DFT results

- gas-phase dissociative ionization e⁻ + ZrCp(OH)3 → Zr(OH)3⁺ + Cp + 2 e⁻: B2GP-PLYP-D3(BJ)//ωB97X-D3(BJ) (remark: not checked against measurements) thermochemical threshold E_th(0 K) 10.41 eV
- polar o-HfO2 with 3.12% of the cations replaced by Sr and 1.56% of the O sites left vacant as compensation, (001) growth plane, +3% biaxial strain, disorder represented by a single quasi-random Hf31SrO63 supercell: r2SCAN+rVV10 (remark: not checked against measurements) mean static relative permittivity at constant strain 25.7, clamped out-of-plane dielectric constant of the film (static) 27.2, ⟨ε_∞⟩ 4.64, static k value along the long a-axis at fixed strain 20.6, low-frequency dielectric constant along [010], clamped cell 29.4, ε_c at fixed strain (static, polar axis) 27.2
- Ge(111) surface with each topmost Ge atom bonded to one H atom, etch step (*Ge)3GeH + H2(g) → (*Ge)2GeH2 + *GeH (H2 breaking the Ge-Ge back bond), simulation cell of 1.25 nm²: r2SCAN+rVV10 out-of-plane dipole change per cell at the transition state (relative to the surface before reaction, positive outwards) 0.07 e Å, μ_⊥(products adsorbed) − μ_⊥(initial surface) per cell, positive toward the vacuum -0.02 e Å
- TiF4 adsorbed on Ru(0001)-(2×2)-O with 0.25 ML O in hcp hollows, coverage 0.99 × 10¹⁴ cm⁻², molecular state: r2SCAN+rVV10 (remark: not checked against measurements; a bond of the surface opens) electronic adsorption energy ΔE_ads, exothermic negative -1.17 eV
- O_i in a-In-Ga-Zn-O (In:Ga:Zn = 1:4:1), at a site where it rests at charge 0 as a peroxide ion, with O bonded to Ga at 1.84 Å, Zn at 2.04 Å, and O bonded to In at 2.22 Å, Ga at 2.28 Å: DD-PBE0 (remark: a learned potential made the glass; not checked against measurements, and a related check on crystals missed; a single hole may be bound too weakly; one site in one model; includes a lasting rearrangement of the glass; a lower form of another sort isn't counted) defect correlation energy U_eff -1.24 eV
- polar o-Hf0.5Zr0.5O2 with 12.5% of the cations replaced by Y and 3.12% of the O sites left vacant as compensation, single-domain (001) epitaxial film at +2% in-plane biaxial strain, single Hf14Zr14Y4O62 SQS, 1 ∥ long axis, 3 ∥ polarization defined relative to the fluorite phase: DFT-LDA (remark: not checked against measurements) C11 298 GPa, C22 358 GPa, C33 350 GPa, C23 120 GPa, C13 109 GPa, C12 107 GPa
- polar orthorhombic (Pca21) Hf0.5Zr0.5O2 with Ce on 6.25% of the cation sites, film orientation (001), -1% biaxial strain, single quasi-random Hf15Zr15Ce2O64 supercell, lowest unconstrained path located for switching 32 formula units: HSE06 on r2SCAN+rVV10 geometries (remark: not checked against measurements) polarisation switching barrier 39.7 meV per formula unit
- gas-phase reaction Rh(allyl)(cod) + NH3 → Rh(NH2)(cod) + propene, cod: 1,5-cyclooctadiene: r2SCAN-D4//PBE0-D3(BJ) (remark: not checked against measurements) ΔH(298 K) of reaction 108.6 kJ mol⁻¹